{"formula": "trigonal SnTiS4", "sg": "P3m1, #156", "case": "-1.5% uniaxial strain parallel to [11-20]", "xc": "PBE+D3(BJ)", "average strain perpendicular to the loading direction [%]": 0.328}
{"formula": "tetragonal Ga2InN3", "sg": "I-4m2, #119", "case": "+1% uniaxial strain parallel to [001]", "xc": "DFT (PBEsol)", "average strain perpendicular to the loading direction [%]": -0.368}
{"formula": "rhombohedral Ti4TaC5", "sg": "R-3m, #166", "case": "+3% uniaxial strain parallel to [0001]", "xc": "DFT (r2SCAN)", "average strain perpendicular to the loading direction [%]": -0.544}
{"formula": "Bi2FeNiO6", "sg": "R3", "case": "+1.5% uniaxial strain along [0001]", "xc": "DFT (PBEsol)", "average strain perpendicular to the loading direction [%]": -0.345}